{"formula": "molybdenum tungsten telluride (MoW3Te8)", "sg": "Pm", "case": "neutral Te vacancy (V_Te) (site 3 of 8), 24 atoms per supercell, pure elements as reference", "xc": "PBE+D3(BJ)", "energy of formation [eV]": 3.08}
{"formula": "FeGa3", "sg": "P42/mnm", "case": "(001) surface, 13.2 Å film", "xc": "DFT (PBE)", "remark": "doubtful", "surface formation energy [J m-2]": 1.72}
{"formula": "Mg6SiGe2", "sg": "Immm", "case": "(001) surface, 20.2 Å film", "xc": "HSE06@PBE", "remark": "doubtful: the step to a band edge, which was taken from another method's bands, may not hold here", "CBM depth below vacuum [eV]": 3.50}
{"formula": "niobium molybdenum sulfide (NbMoS4)", "sg": "Pmma", "case": "2D sheet, number of layers: 1", "xc": "DFT (LDA)", "vacuum work function [eV]": 6.30}
{"formula": "hafnium zirconium titanium nitride (HfZrTiN3)", "sg": "P3m1", "xc": "AM05", "electronic density of states near the Fermi level (within about 0.4 eV) [states/eV per atom]": 0.362}
{"formula": "MgCdZn2Se2S2", "sg": "Cm", "xc": "DFT (LDA)", "calculated band gap [eV]": 1.43}
{"formula": "MgZrInC", "sg": "P-6m2", "case": "B substituting for C, 1 in 8", "xc": "DFT (r2SCAN)", "electronic density of states near the Fermi level (within about 0.4 eV) [states/eV per atom]": 0.297}
{"formula": "potassium iron chloride (KFeCl3)", "sg": "Pnma", "case": "(001) facet, film thickness 14.2 Å", "xc": "PET-OMat-S (machine-learned potential)", "surface formation energy [J m-2]": 0.20}
{"formula": "Na3SbO3", "sg": "I-43m", "xc": "PBE0@PBE", "calculated widest gap in the density of states around EF [eV]": 4.803, "calculated E_gap (HOMO-LUMO) [eV]": 4.803}
{"formula": "HfSSe", "case": "I substitutional on Se (I_Se) in a sheet, 1/12 substitution", "xc": "DFT (PBEsol)", "remark": "doubtful", "vacuum work function [eV]": 5.05}
{"formula": "ScBiSb2Te6", "sg": "Cm", "xc": "PET-OMAD-S+D3(BJ) (machine-learned potential)", "bulk modulus B [GPa]": 44}
{"formula": "magnesium zinc oxide (Mg3ZnO4)", "sg": "C2/m", "xc": "DFT (PBE)", "a [Å]": 10.01, "b-axis length [Å]": 3.022, "c lattice constant [Å]": 5.228}
{"formula": "Zn4SeS3", "sg": "P-43m", "xc": "DFT (PBE)", "highest zone-center phonon frequency of the computed cell [cm⁻¹]": 294.8, "excess enthalpy over a mechanical mixture of F-43m ZnS and F-43m ZnSe [meV atom⁻¹]": 7.960}
{"formula": "potassium lanthanum hafnium oxide (KLaHf2O6)", "sg": "I-42m", "case": "(100) facet, film thickness 11.4 Å", "xc": "HSE06@PBE", "CBM depth below vacuum [eV]": 1.55}
{"formula": "barium scandium oxide (Ba3Sc2O6)", "sg": "I4/mmm", "case": "(101) facet, film thickness 12.1 Å", "xc": "rigid-ion Morse (force field)", "surface formation energy [J m-2]": 0.88}
{"formula": "TiNbSi2", "sg": "Immm", "case": "(100) surface, 7.1 Å film", "xc": "DFT (PBE)", "electronic density of states near the Fermi level (within about 0.2 eV) [states/eV per atom]": 0.668}
{"formula": "ferroelectric orthorhombic ZrO2", "case": "(100) facet, film thickness 5.3 Å", "xc": "rSCAN", "remark": "doubtful: a label or description may not fit the structure that was computed", "calculated band gap [eV]": 4.20, "measured": "bulk ZrO2 (phase not stated): band gap 5.8 eV"}
{"formula": "zirconium titanium nitride (ZrTi4N5)", "sg": "I4/m", "case": "(001) facet, film thickness 4.3 Å", "xc": "DFT (PBEsol)", "surface formation energy [J m-2]": 1.51}
{"formula": "Mg2CdZnTe4", "sg": "P1", "case": "neutral Zn vacancy (site 1 of 2), 32-atom cell, from the pure elements", "xc": "MACE-MPA-0+D3(BJ) (machine-learned potential)", "energy of formation [eV]": 1.78}
{"formula": "MgZnScAl3O8", "sg": "R3m", "xc": "rigid-ion Morse (force field)", "atomic volume [Å³ per atom]": 10.0}
{"formula": "CaCN2", "sg": "R-3m", "case": "B substitutional on C (B_C), 1/8 substitution", "xc": "MACE-MPA-0 (machine-learned potential)", "substitution energy [eV]": -0.07}
{"formula": "cubic BAs", "sg": "F-43m", "case": "(110) facet, film thickness 16.9 Å", "xc": "LAK", "CBM depth below vacuum [eV]": 4.61}
{"formula": "zirconium nitride (ZrN)", "sg": "P-3m1", "case": "C substitutional on N (C_N), 1/18 substitution", "xc": "DFT (PBEsol)", "substitution energy [eV]": 2.06}
{"formula": "Pb3STe2", "sg": "I4/mmm", "xc": "GLLB-SC", "directional harmonic mean hole mass ⟨1/mh*⟩⁻¹ [m_0]": 0.155}